Simulation summary

gas-phase ion-pair formation e⁻ + ZnEtF → ZnEt⁺ + F⁻ + e⁻ by PBE0-D3(BJ)//ωB97X-D3(BJ) (remark: not checked against measurements) => thermodynamic energy threshold E_thr at 0 K 9.07 eV
the gas-phase dissociative ionization e⁻ + CF3CHFCF3 → CF3CHFCF2 + F⁺ + 2 e⁻, parent molecule: 1,1,1,2,3,3,3-heptafluoropropane by PBE0-D3(BJ)//ωB97X-D3(BJ) => thermodynamic energy threshold E_thr at 0 K 22.55 eV
gas-phase dissociative electron attachment e⁻ + SiF2(SMe) → SiF(SMe)⁻ + F by B2GP-PLYP-D3(BJ)//ωB97X-D3(BJ) (remark: not checked against measurements) => thermodynamic energy threshold E_thr at 0 K 4.12 eV
gas-phase ion-pair formation e⁻ + SnF(dmamp) → SnF⁻ + dmamp⁺ (rearranged) + e⁻, dmamp: 1-dimethylamino-2-methyl-2-propoxo by r²SCAN-D4//ωB97X-D3(BJ) (remark: not checked against measurements) => thermodynamic energy threshold E_thr at 0 K 7.83 eV
gas-phase dissociative ionization e⁻ + AlH(tBu) → Al(tBu) + H⁺ + 2 e⁻ by PBE0-D3(BJ)//ωB97X-D3(BJ) (remark: not checked against measurements) => thermodynamic energy threshold E_thr at 0 K 15.67 eV
reaction BH₃(CO)(g) + e⁻ → BH₂(CO)⁺(g) + H⁻(g) + e⁻ by PBE0-D3(BJ)//ωB97X-D3(BJ) (remark: not checked against measurements) => thermodynamic energy threshold E_thr at 0 K 11.45 eV
dissociative electron attachment to gas-phase InBr₃(THF) yielding InBr₃⁻ and tetrahydrofuran, thf: tetrahydrofuran by B2GP-PLYP-D3(BJ)//ωB97X-D3(BJ) (remark: not checked against measurements) => thermodynamic energy threshold E_thr at 0 K -1.25 eV
gas-phase dissociative ionization e⁻ + Mo(CO)3(PMe3) → Mo(CO)2(PMe3) + CO⁺ + 2 e⁻ by PBE0-D3(BJ)//ωB97X-D3(BJ) (remark: not checked against measurements) => thermodynamic energy threshold E_thr at 0 K 16.02 eV
gas-phase dissociative ionization e⁻ + BMeBr2 → BMeBr⁺ + Br + 2 e⁻ by ωB97M-V//ωB97X-D3(BJ) (remark: not checked against measurements) => thermodynamic energy threshold E_thr at 0 K 10.88 eV
gas-phase ion-pair formation e⁻ + c-C4F8 → c-C4F7⁺ + F⁻ + e⁻, parent molecule: octafluorocyclobutane by B2GP-PLYP-D3(BJ)//ωB97X-D3(BJ) (remark: not checked against measurements) => thermodynamic energy threshold E_thr at 0 K 11.58 eV
gas-phase dissociative electron attachment e⁻ + AlH2(OMe) → AlH2⁻ + OCH3 by CCSD(T)//ωB97X-D3(BJ) (remark: not checked against measurements) => thermodynamic energy threshold E_thr at 0 K 3.90 eV
gas-phase dissociative ionization e⁻ + ZnEt(NiPr2) → Zn(NiPr2)⁺ + C2H5 + 2 e⁻ by B2GP-PLYP-D3(BJ)//ωB97X-D3(BJ) (remark: not checked against measurements; a ground state's spin is unsure) => thermodynamic energy threshold E_thr at 0 K 9.91 eV
gas-phase dissociative electron attachment e⁻ + PH2(NMe2) → PH(NMe2)⁻ + H by PBE0-D3(BJ)//ωB97X-D3(BJ) (remark: not checked against measurements) => thermodynamic energy threshold E_thr at 0 K 2.36 eV
gas-phase dissociative ionization e⁻ + AcOtBu → CH3C(O)OC(CH3)2 + CH3⁺ + 2 e⁻, parent molecule: tert-butyl acetate by PBE0-D3(BJ)//ωB97X-D3(BJ) => thermodynamic energy threshold E_thr at 0 K 13.53 eV
the gas-phase dissociative ionization e⁻ + TaF3Cl → TaF3 + Cl⁺ + 2 e⁻ by r²SCAN-D4//ωB97X-D3(BJ) (remark: not checked against measurements) => thermodynamic energy threshold E_thr at 0 K 17.46 eV
the gas-phase dissociative ionization e⁻ + Ru(allyl)Br(CO)3 → RuBr(CO)3 + allyl⁺ + 2 e⁻ by r²SCAN-D4//ωB97X-D3(BJ) (remark: not checked against measurements) => thermodynamic energy threshold E_thr at 0 K 10.74 eV
the gas-phase dissociative ionization e⁻ + HfCl3(NH2) → HfCl2(NH2) + Cl⁺ + 2 e⁻ by B2GP-PLYP-D3(BJ)//ωB97X-D3(BJ) (remark: not checked against measurements) => thermodynamic energy threshold E_thr at 0 K 18.19 eV
the gas-phase dissociative electron attachment e⁻ + SOF → SO + F⁻ by r²SCAN-D4//ωB97X-D3(BJ) (remark: not checked against measurements) => thermodynamic energy threshold E_thr at 0 K 0.39 eV
the gas-phase dissociative ionization e⁻ + OsF → Os + F⁺ + 2 e⁻ by CCSD(T)//ωB97X-D3(BJ) (remark: not checked against measurements; includes a large, rough spin-orbit shift) => thermodynamic energy threshold E_thr at 0 K 21.57 eV
formation of the CO⁺ fragment ion via e⁻ + Ag(CO) → Ag + CO⁺ + 2e⁻ in the gas phase by B2GP-PLYP-D3(BJ)//ωB97X-D3(BJ) (remark: not checked against measurements) => thermodynamic energy threshold E_thr at 0 K 14.09 eV
gas-phase dissociative electron attachment e⁻ + SnMe2Br2 → SnMe2Br⁻ + Br by PBE0-D3(BJ)//ωB97X-D3(BJ) (remark: not checked against measurements) => thermodynamic energy threshold E_thr at 0 K 1.19 eV
the gas-phase dissociative electron attachment e⁻ + PH2(NEt2) → PH(NEt2)⁻ + H by PBE0-D3(BJ)//ωB97X-D3(BJ) (remark: not checked against measurements) => thermodynamic energy threshold E_thr at 0 K 2.31 eV
F⁻ production by DEA to gas-phase TiF(NH₃) with Ti(NH₃) as the neutral fragment by ωB97M-V//ωB97X-D3(BJ) (remark: not checked against measurements; a ground state's spin is unsure) => thermodynamic energy threshold E_thr at 0 K 2.66 eV
gas-phase dissociative ionization e⁻ + InMe2(OtBu) → InMe(OtBu) + CH3⁺ + 2 e⁻ by B2GP-PLYP-D3(BJ)//ωB97X-D3(BJ) (remark: not checked against measurements) => thermodynamic energy threshold E_thr at 0 K 12.31 eV